Calculated properties

tetragonal potassium hexafluoroantimonate (KSbF6) (space group No. 132) by r2SCAN -> self-trapping energy E_ST of a hole 1.88 eV, ε_STH − ε_VBM 4.75 eV